DFT results

[r²SCAN+rVV10] triclinic C10H10O5Pb in P-1, No. 2: exfoliation energy = 11.9 meV/Å², exfoliation energy = 12 meV/atom, exfoliation energy without relaxing the layer = 14.3 meV/Å²